Calculated properties

When Hf(MeCp)2Me(OMe) adsorbed on α-cristobalite SiO2(101) with 4.9 single silanols per nm² (coverage 0.61 per nm², intact) is calculated with r2SCAN+rVV10, the shortest hydrogen bond (O-H···O, from the surface's H to the acceptor) is 1.59 Å, the largest change in Hf-O bond length on adsorption is 0.075 Å, the largest change in Hf-C bond length on adsorption is 0.034 Å and the largest change in C-O bond length on adsorption is 0.032 Å.